Computed values

## baddeleyite-type HfO2, W_Hf–Si_Hf complex, charge +1, spin 1/2, about C1 symmetry, nucleus: Si with 4 O at 1.64 to 1.71 Å, part of the defect, 3.82 Å from the atom with the most spin
DD-PBE0 on HSE06 geometries results
net spin on the atom (in its Voronoi cell): 0.000 electrons

## 4H-SiC, P_Si–P_C complex, 4H polytype, charge +1, spin 1/2, on the hexagonal site of C and the quasi-cubic site of Si, about Cs symmetry, nucleus: Si with 4 C at 1.87 to 1.91 Å, 3.11 Å from the atom with the most spin, mean of 2 alike
DD-PBE0 on HSE06 geometries results
remark: this charge is never the stable one
net spin on the atom (in its Voronoi cell): 0.014 electrons

## diamond cubic Si (space group Fd-3m), Pt on Si's site next to Se on Si's site, charge 0, spin 1, about C3v symmetry, nucleus: Si with 1 Pt at 2.32 Å and 3 Si at 2.34 to 2.36 Å, 2.32 Å from the atom with the most spin, mean of 3 alike
HSE06 hybrid DFT results
remark: the ground state is unsure; sensitive to the k-mesh
net spin on the atom (in its Voronoi cell): 0.208 electrons
net s spin on the atom (in its PAW sphere): 0.014 electrons
net p spin on the atom (in its PAW sphere): 0.059 electrons
net d spin on the atom (in its PAW sphere): 0.006 electrons